DFT results

PBE gives In3AlB2N6 (P31m) a density of 5.762 g/cm³, a mean distance to the nearest neighbour of 1.771 Å, a lattice constant a of 5.470 Å, a lattice constant c of 5.305 Å, a mean distance from Al to its 4 nearest neighbours of 2.028 Å and a mean distance from B to its 4 nearest neighbours of 1.731 Å. PBE+D3(BJ) gives SbAsP2 (P1) a density of 5.054 g/cm³, a mean distance to the nearest neighbour of 2.425 Å, a mean distance from As to its 3 nearest neighbours of 2.405 Å and a mean distance from Sb to its 3 nearest neighbours of 2.585 Å. PBE predicts that ZrHf5C2N4 (C2/m) has a density of 12.21 g/cm³, a mean distance to the nearest neighbour of 2.267 Å, a lattice constant a of 16.83 Å, a lattice constant b of 3.245 Å, a lattice constant c of 5.618 Å and a β of the conventional cell of 109.5 °. PBEsol gives BaSrTiSnO6 (I-4) a density of 6.233 g/cm³, a mean distance to the nearest neighbour of 2.128 Å, a lattice constant a of 5.676 Å, a lattice constant c of 8.063 Å, a mean distance from Sr to its 12 nearest neighbours of 2.843 Å and a mean distance from Ba to its 12 nearest neighbours of 2.845 Å. PBE gives Li3MgAg4 (Im-3m) a density of 5.890 g/cm³, a mean distance to the nearest neighbour of 2.794 Å, a lattice constant a of 6.453 Å, a mean distance from Mg to its 8 nearest neighbours of 2.794 Å and a mean distance from Li to its 8 nearest neighbours of 2.794 Å. PBEsol predicts that ordered Ta0.5Nb0.5Te4 (P422) has a density of 7.506 g/cm³, a mean distance to the nearest neighbour of 2.867 Å, a lattice constant a of 6.497 Å, a lattice constant c of 6.785 Å, a mean distance from Nb to its 8 nearest neighbours of 2.867 Å and a mean distance from Ta to its 8 nearest neighbours of 2.867 Å. PBE gives TaVTe4Se4 (P2) a density of 6.765 g/cm³, a mean distance to the nearest neighbour of 2.703 Å, a lattice constant a of 6.239 Å, a lattice constant b of 6.273 Å, a lattice constant c of 6.637 Å and a β of the conventional cell of 90.29 °. PBE predicts that HfZrTiSiO8 (I-4m2) has a density of 5.566 g/cm³, a mean distance to the nearest neighbour of 1.794 Å, a lattice constant a of 6.744 Å, a lattice constant c of 6.214 Å, a mean distance from Zr to its 8 nearest neighbours of 2.236 Å and a mean distance from Hf to its 8 nearest neighbours of 2.221 Å.